Crystal; Functional; Shortest interatomic distance across the interface [Å]; Interface dipole barrier [eV]
cubic LuS(100)/cubic MgS(100) interface, coincidence cell 2; r2SCAN+rVV10; 2.99; -0.159